DFT results

PET-OMat-S (machine-learned potential) predicts that cubic SrF2 [Fm-3m] (-2% biaxial strain in the (110) plane) has a strain energy of 4.892 meV atom⁻¹ and a half-trace of the in-plane stress tensor (compression negative) of -2.389 GPa. PET-OMat-S (machine-learned potential) predicts that ordered GaAs0.6Sb0.4 [R3m] (ε_biax = +2.4% in the (11-20) plane) has a strain energy of 10.43 meV atom⁻¹ and a half-trace of the in-plane stress tensor (compression negative) of 2.543 GPa. rigid-ion Morse (force field) gives MgZnO2 [Cm] (+1% biaxial strain in the (010) plane) a strain energy of 1.044 meV atom⁻¹ and a half-trace of the in-plane stress tensor (compression negative) of 1.445 GPa. DFT (PBE) predicts that Pb4Zn2SeTe5 [Pm] (ε_biax = -0.8% in the (010) plane) has a strain energy of 0.657 meV atom⁻¹ and a half-trace of the in-plane stress tensor (compression negative) of -0.331 GPa. PET-OMAD-S (machine-learned potential) gives Ga2Al2N3As [Cm] (+1.5% uniaxial strain along [001]) a strain energy of 1.715 meV atom⁻¹ and a σ (uniaxial, tension positive) of 2.701 GPa. PBE+D3(BJ) predicts that ordered SnS1.5Se0.5 [Cm] (ε_biax = -1.5% in the (100) plane) has a strain energy of 4.666 meV atom⁻¹ and a half-trace of the in-plane stress tensor (compression negative) of -2.188 GPa. DFT (PBEsol) gives Ti2NbWCo8 [Pmm2] (ε_biax = +1% in the (010) plane) (remark: doubtful) a strain energy of 3.011 meV atom⁻¹. DFT (r2SCAN) predicts that ZnAl2O4 spinel (ε_biax = -2.4% in the (001) plane) has a strain energy of 10.79 meV atom⁻¹ and a half-trace of the in-plane stress tensor (compression negative) of -7.585 GPa. EAM (force field) gives PdAu3 [C2/m] (+2.4% biaxial strain in the (100) plane) a strain energy of 10.89 meV atom⁻¹ and a half-trace of the in-plane stress tensor (compression negative) of 4.134 GPa. SevenNet-l3i5 (machine-learned potential) predicts that Ni4TiSiO8 [F-43m] (uniaxial strain ε = -0.8% along [001]) has a strain energy of 0.351 meV atom⁻¹ and a σ (uniaxial, tension positive) of -1.389 GPa. PET-OMAD-S (machine-learned potential) predicts that Pt3CoSi4 [P21/m] ((010)-plane biaxial strain: +3%, cell clamped out of plane) has a strain energy of 30.38 meV atom⁻¹ and a half-trace of the in-plane stress tensor (compression negative) of 10.75 GPa. PET-OMAD-S (machine-learned potential) gives Ga4Al2N5P [P3m1] (ε_biax = +1.2% in the (0001) plane) a strain energy of 3.489 meV atom⁻¹ and a half-trace of the in-plane stress tensor (compression negative) of 3.748 GPa. MACE-MPA-0 (machine-learned potential) predicts that MnFeNi6 [P4/mmm] (ε_biax = +2.4% in the (110) plane) has a strain energy of 14.87 meV atom⁻¹ and a half-trace of the in-plane stress tensor (compression negative) of 8.536 GPa. DFT (PBEsol) gives a nanosheet of ordered Mg0.5Cd0.5Cl2 (both in-plane lattice constants changed by +0.75%) a strain energy of 0.331 meV atom⁻¹ and an average in-plane stress σ_2D (+ tensile, − compressive) of 0.323 N/m. DFT (PBE) gives B3 AlP (ε_biax = -2% in the (110) plane) a strain energy of 9.211 meV atom⁻¹ and a half-trace of the in-plane stress tensor (compression negative) of -3.530 GPa. vdW-DF-cx gives NbTi3O8 [P2/m] (ε_biax = +2% in the (010) plane) a strain energy of 9.403 meV atom⁻¹ and a half-trace of the in-plane stress tensor (compression negative) of 7.045 GPa. Stillinger-Weber (force field) predicts that Zn6STe5 [Cm] (ε_biax = -1% in the (010) plane) has a strain energy of 1.737 meV atom⁻¹ and a half-trace of the in-plane stress tensor (compression negative) of -1.047 GPa. PET-OMat-S (machine-learned potential) gives BaNiF4 [Cmc21] (uniaxial strain ε = -1.5% along [100]) a strain energy of 0.930 meV atom⁻¹ and a σ (uniaxial, tension positive) of -1.335 GPa. EAM (force field) predicts that CoAg2Cu [Pmm2] ((001)-plane biaxial strain: +3%, cell clamped out of plane) has a strain energy of 20.43 meV atom⁻¹ and a half-trace of the in-plane stress tensor (compression negative) of 6.986 GPa. PET-OMAD-S (machine-learned potential) predicts that OsTcO6 [P4/mmm] (uniaxial strain ε = +0.5% along [001]) has a strain energy of 0.540 meV atom⁻¹ and a σ (uniaxial, tension positive) of 2.708 GPa. DFT (r2SCAN) predicts that Hf5NbC6 [C2/m] (ε_biax = +2% in the (001) plane) (remark: doubtful) has a strain energy of 17.28 meV atom⁻¹. DFT (PBE) predicts that In2GaAlO6 [P-6m2] (strained +3% in shear between [0001] and [11-20]) has a strain energy of 3.167 meV atom⁻¹ and a shear stress σ_s of 2.912 GPa. DFT (PBE) gives ordered AlP0.5Sb0.5 [R3m] ((0001)-plane biaxial strain: +1.6%, cell clamped out of plane) a strain energy of 5.796 meV atom⁻¹ and a half-trace of the in-plane stress tensor (compression negative) of 2.205 GPa. MACE-MPA-0 (machine-learned potential) predicts that B13C2 [R-3m] (+1.5% biaxial strain in the (10-10) plane) has a strain energy of 3.869 meV atom⁻¹ and a half-trace of the in-plane stress tensor (compression negative) of 5.615 GPa.